Calculated properties

| compound | case | theory | remark | net unpaired spin on all aluminum atoms combined [electrons] | net unpaired spin on all oxygen atoms combined [electrons] |
|---|---|---|---|---|---|
| α-aluminum oxide | aluminum self-interstitial (Al$_{\mathrm{i}}$), charge 0, spin 1/2, about C3 symmetry | DD-PBE0 on HSE06 geometries | the state is in doubt | 0.65 | 0.35 |